[r2SCAN] amorphous In-Zn oxide (In:Zn = 1:2), In atom (bonded to 6 O; 2.82 Å from the defect) at interstitial H (charge -1; as a hydroxyl; nearest metals Zn at 2.3 Å, Zn at 2.4 Å, In at 2.8 Å, Zn at 3.0 Å and In at 3.0 Å) (remark: not checked against measurements; a learned potential made the glass; it may ionize in a larger cell; metals trap two of the electrons, and in HSE06 such forms are almost never as stable as charge +1; without the cell's charged background, about 0.2 eV higher per unit of positive charge; with the core hole its sign may differ): initial-state In 1s binding-energy shift (relative to its element's mean in the defect-free film) = 0.23 eV, initial-state In 1s binding-energy shift (relative to the same atom without the defect) = 0.26 eV
[DD-r2SCAN] β-Si3N4, V_N–C_N, first N site 3-coordinate by Si, mean 1.73 Å, second N site 3-coordinate by Si, mean 1.74 Å, spin-only moments 0 μB (charge +2) and 1 μB (charge +1), charge +1 in a higher-lying local minimum (remark: one charge is never the lowest (negative U)): mass-weighted displacement ΔQ between the charge states (+2/+1) = 3.83 amu^½ Å, largest displacement of an atom between the charge states (+2/+1) = 0.52 Å
[PBE0-D3(BJ)/SMD//B3LYP-D4 with no outer waters] the aqueous conversion of [Hf(C4H4O5)(H2O)5]²⁺ (dodecahedral, singlet, ligand bound by 1 alcohol O and 2 carboxyl O, protonated at carboxyl O) to [Hf(C4H4O5)(H2O)6]²⁺ (dodecahedral, singlet, ligand bound by 1 alcohol O and 1 carboxyl O, protonated at carboxyl O), balanced by liquid water; ligand, in any protonation state: L-malate (remark: not checked against measurements): standard Gibbs energy change at 25 °C = 0.2 kJ/mol
[BEEF-vdW on rev-vdW-DF2 geometries] adsorbate-free rutile-type GeO2(110), ordered monolayer of the alcohol C18H38O (R-OH → RO* + H*, R = octadecyl, H* on a surface anion) (remark: not checked against measurements; sensitive to the slab's thickness; a small difference, which magnifies errors; at one density or more, protons moved, so the layer isn't quite the equation's product): reaction energy per added molecule (on going from 2.80 to 3.74 per nm², negative if favourable) = -2.3 eV, reaction energy per added molecule (on going from 3.74 to 4.20 per nm², negative if favourable) = 1.7 eV
[RPBE//rev-vdW-DF2] reaction Mo(CH3NCH2)(N(CH3)2)3* → Mo(N(CH3)2)3* + CH3NCH2* on Mo/Si-terminated tetragonal MoSi2(110) (remark: this method puts whole depositions too far uphill): reaction energy (each species adsorbed separately) = -1.26 eV
[RPBE] AlFe in #221, (110)[001] shear loading, all other σ_ij = 0 (remark: the same calculation in r2SCAN missed its lab check; in r2SCAN an instability sets in before the peak): ideal shear strength (first peak of the true stress) = 20.1 GPa
[PBEsol] rutile TiO2 with 3 V for Ti and 1 Li for Ti in 16 formula units, lowest arrangement found, stress-free, space group P1, the ideal rutile cell's axes a ≤ b, single domain at 0 K and fixed strain (remark: the same calculation in r2SCAN+rVV10 missed its lab check; functionals disagree on whether it's polar; the cell is polar, so this may be a frozen ferroelectric's response; undoped rutile TiO2 comes out much too soft): mean static permittivity = 158, static permittivity along a = 139, static permittivity along b = 150, static permittivity along c = 186
[RPBE on r2SCAN geometries] platinum in place of an tantalum atom in amorphous Ni50Ta50, arithmetic mean over sites (remark: the same calculation in r2SCAN missed its lab check; a learned potential made the glass; only 2 sites gave a value; sites were chosen for an easy hop of the host's atom): activation energy of the vacancy hop relative to Ta's own (barrier difference less binding) = 0.59 eV
[r2SCAN on r2SCAN+rVV10 geometries] bare (100)-oriented germanium surface with asymmetric dimers in a primitive (2×2) pattern, surface Ge atom (bonded to 3 Ge, and to Zn of the adsorbate; 0.4 Å below the adsorbate-free surface's top heavy atom; one of 2 alike) beside the adsorbed product of the step ZnEt* → Zn* + Et* (earlier: ZnEt2 dissociates at its bond to Et), θ = 0.78 nm⁻² (remark: the product may have lower forms): Bader charge of Ge (ground state) = -0.12 e, Bader charge of Ge (with the core hole, counting its charge) = -0.43 e, range of the initial-state Ge 3d5/2 shifts over the like atoms (highest less lowest) = 0.13 eV
[TASK on r2SCAN geometries] Hf-substituted InAs (F-43m, 3.12% Hf occupancy on the In site, 5.6×10²⁰ cm⁻³), periodic dopant array, charge state q = 0, cell fixed to the undoped r2SCAN+rVV10 lattice, no SOC (remark: the same calculation in HSE06 missed its lab check; dopant states pin the Fermi level, so the carrier count is an estimate): rise of the absorption edge (undoped host with as many electrons in rigid bands) = 0.981 eV, optical effective mass (undoped host with as many electrons in rigid bands) = 0.198 m_e, unscreened plasma energy (undoped host with as many electrons in rigid bands) = 1.00 eV
[HSE06] zircon-type HfSiO4, Si_Hf–N_O, lowest-energy configuration for each charge state (remark: not checked against measurements): relaxation volume (charge 0) = -10.1 Å³
[r2SCAN] near-interface Si vacancy in SiO2/Si(111), d = 4.7 Å into Si from interface 2, 4 bonded Si neighbours (remark: one site in one model; the same calculation in HSE06 missed its lab check): transition level above valence band of Si (0/-1) = 0.64 eV
[PBEsol] Sc at the Σ3(110) twist GB in bcc Mo, with 1.19 solute atoms per square nanometre (remark: the same calculation in r2SCAN missed its lab check; the solute's site lies off the boundary plane): segregation energy from its most stable site in bulk Mo (negative if bound) (most stable site) = 0.15 eV
[rev-vdW-DF2] a-SiO2 surface at a coverage of 4.1 OH/nm², band of the O-H stretch of weakly hydrogen-bonded OH bonded to Si (one mode per cell) at the reacting site after the step O-H* + O-Ru(EtCp)* → (O)2Ru* + EtCpH (earlier: Ru(EtCp)(dmpd) binds at O-H and loses dmpd as Hdmpd; dmpd = 2,4-dimethylpentadienyl), computational cell 1.5 nm² in area (remark: not checked against measurements; one small patch, and a learned potential made the glass; the product may have lower forms): infrared intensity (per cell, field normal to the surface) = 51 km/mol
[HSE06 ΔSCF on r2SCAN+rVV10 geometries] monoclinic HfO2 with a fluorinated (001) face carrying bridging fluorine at an areal density of 7.6 nm⁻², F atom (in F5Mo; bonded to Mo, and to Hf of the surface) of reacted MoF6 (split into F5Mo (on Hf and O) and F (on Hf)), θ = 0.95 nm⁻² (remark: its lab check passed, but had no case like this; one of several forms of this termination; the surface is metastable, as it has a lower form; other products may be lower): core-level F 1s binding energy (from the vacuum level of the adsorbate-free surface, calibrated to one measured line) = 691.76 eV
[rev-vdW-DF2] a layer of atomic F on the Si/Ti-terminated C54-TiSi2(131) surface, axes a < b < c, 5.4 F atoms/nm² (remark: this method missed its lab check on pure metals): mean adsorption energy per F atom (F taken from gaseous HF minus ½ H2, negative if exothermic) = -1.55 eV
[ωB97M-V/SMD//B3LYP-D4] Ge-Ge bond oxidation by HO2⁻ in water (Ge cluster model GeH2(GeH3)-GeH3), +4 explicit H2O, 1 M etchant, 1-step oxidation (remark: this method missed its lab check): Gibbs energy of the reactant complex relative to the separated reactants (25 °C) = 15.6 kJ/mol, Gibbs energy of the product complex relative to the separated reactants (25 °C) = -321.0 kJ/mol
[LDA] wurtzite AlN co-doped with Be (16.7% of cation sites) and Si (16.7% of cation sites), zero pressure, single Al32Be8Si8N48 SQS realization, uniform (no nucleation or domain walls) switching through the layered hexagonal structure (remark: not checked against measurements): switching barrier = 268.2 meV per formula unit, energy of the reversed state relative to the start, with the dopants left in place = 1.6 meV per formula unit, spontaneous polarization (half the charge switched along c) = 143.5 μC/cm²
[r2SCAN] non-crystalline In-Zn oxide of metal composition In:Zn = 2:1, Zn atom (bonded to 4 O; to 5 O without the defect; 2.50 Å from the defect) at an O vacancy (charge +2; the missing O was bonded to 2 In and 2 Zn; nearest metals Zn at 2.1 Å, In at 2.4 Å, Zn at 2.5 Å, In at 2.7 Å and In at 3.2 Å) (remark: not checked against measurements; a learned potential made the glass; without the cell's charged background, about 0.2 eV higher per unit of positive charge; with the core hole its sign may differ): initial-state Zn 1s binding-energy shift (relative to its element's mean in the defect-free film) = 0.65 eV, initial-state Zn 1s binding-energy shift (relative to the same atom without the defect) = 0.56 eV
[r2SCAN] GaAs, B_Ga–As_Ga, charge 0, Cs symmetry, local vibrational mode: the 3rd highest of 3: isotope shift of the harmonic wavenumber (¹⁰B in place of ¹¹B at the defect's B) = 21.7 cm-1
[HSE06 (relaxed in HSE06)] F_O in amorphous In-Ga oxide (In:Ga = 1:5) (remark: a learned potential made the glass; not checked against measurements; a lower hop is often missed; one hop doesn't show how mobile it is): standard deviation over sites of the lowest single-hop barrier (charge +1, F moves to another place) = 0.64 eV
[optB86b-vdW] a bilayer of PtSSe (Se-Pt-S from the bottom) on ZrS2 in AbC CaB stacking, sites lettered from the bottom, anions in capitals, strained to a common lattice (remark: not checked against measurements; sensitive to the choice of valence shells): energy relative to AbC AbC stacking = 89.34 meV per unit cell, interlayer spacing between the facing atomic planes = 3.573 Å
[HSE06-D3//r2SCAN+rVV10] aniline adsorbed on GaN(0001), with three Cl for every four top Ga atoms, 0.95 intact molecules per nm² (remark: not checked against measurements; the slab has an unscreened polarization field; a bond of the surface opens): adsorption energy (negative if bound) = -0.82 eV
[PBEsol (partly with r2SCAN force constants) + T-matrix] wurtzite BeO, H_i, charge state -1 (remark: not checked against measurements; the defect's scattering is probably a little low; a charged defect's resonance can depend on the cell's size): lowest resonant phonon-scattering frequency (sharp or broad, from the scattering phase shifts) = 10 THz